With r2SCAN, we obtain for Sc11Ru4 (space group Fm-3m) a bulk modulus of 97 GPa.

With r2SCAN, we obtain for the (010) surface of AlTaO4 (space group C2/m) a surface energy of 1.14 J m⁻².

Calculations on Zr2MoRu (space group Fm-3m, no. 225) with r2SCAN, with independent particles yield an optical constant k of the film at 365 nm of 3.31 and a film refractive index at 365 nm of 3.12.

With r2SCAN, we obtain for Y3RuCu2 (space group P-3m1) a volumetric mass density of 6.74 g/cm^3, an energy relative to competing phases of 12 meV/atom, an E_coh per atom of 4.69 eV/atom and an electronic DOS g(E_F) of 0.66 per eV per atom.

Calculations on the (100) surface of Zr4AsTe5 (space group C2/m) with r2SCAN yield a work function Φ of 4.62 eV.

With AMSET without the carriers' screening of phonons (r2SCAN's bands fitted to HSE06's, with spin-orbit coupling), we obtain for ordered Mg0.25Zn0.75Te (space group I-42m, no. 121) a Fröhlich scattering fraction for holes in the impurity-free crystal at 600 K of 93 %, an AMSET p-type PF_best/PF_worst at 600 K and the optimal doping for the best axis of 1.1, a (S²σ)_max for hole doping along the highest-PF axis (AMSET, T = 600 K) of 13.2 μW/(cm K²), a p-type conductivity at p = 10¹⁹ cm⁻³ and 600 K (AMSET) of 36 S/cm and an AMSET carrier mobility at a p-type doping level of 10¹⁹ cm⁻³ and T = 600 K of 22 cm2/V·s.

With r2SCAN, we obtain for BaNi2Cu3 (space group Cmcm, no. 63) a smallest principal value of the plasma frequency tensor of 1.89 eV, a maximum directional plasma frequency ω_p,max of 3.31 eV, an intraband plasma frequency for a-axis polarisation of 1.89 eV, a b-axis plasma frequency of 2.89 eV, a c-axis plasma energy ħω_p of 3.31 eV and an rms Fermi velocity of 2.60 10⁵ m/s.

Calculations on the (10-12) surface of NaCu2Te2 (space group P-3m1) with r2SCAN+rVV10 yield a work function Φ of 5.10 eV.

With HSE06, we obtain for Cd2OS (space group I-42d) a ΔH_f of -0.86 eV/atom.

Calculations on MoIn4 (space group Im-3m, no. 229) (compare: elements) with PBEsol yield a V_0 (PBEsol) of 25.15 Å³ per atom and a formation energy calculated with the PBEsol functional of 0.034 eV/atom.

With r2SCAN, from the optical spectrum, we obtain for Mg9Ag11In4 (space group Cmmm) a Drude plasma frequency of 5.08 eV.

With r2SCAN+rVV10, we obtain for FeB-type YPt a charge-current spin polarization P_j (majority spin positive) of 0.00 %, an rms Fermi velocity of 4.73 10⁵ m/s, a smallest principal value of the plasma frequency tensor of 3.16 eV, a ρλ figure of merit of 16.5 10⁻¹⁶ Ω m², a minimum ρλ over the transport axes of 13.7 10⁻¹⁶ Ω m² and a ρ_0λ along the worst transport axis of 24.1 10⁻¹⁶ Ω m².